First-principles data

Within DD-PBE0 on HSE06 geometries, Ga on As's site next to Zn on Ga's site in zinc-blende GaAs (F-43m) (charge 0, spin 1/2, about Cs symmetry, nucleus: As with 4 Ga at 2.45 to 2.46 Å, 4.02 Å from the atom with the most spin, mean of 2 alike) (remark: probably depends on the cell's size; the isotropic part lacks core polarization) is found to have a ⁷⁵As isotropic hyperfine coupling constant a_iso of 23.8 MHz and a b(⁷⁵As) (anisotropic hf term, A∥ = a + 2b) of 22.7 MHz.